Q: What does PBEsol at r²SCAN's lattice give for the nitrogen–gallium complex (N_{O}–Ga_{In}) in c-In2O3 (C1-symmetric defect with net charge +3)?
A: The length of the defect's N-O bond is 1.253 Å.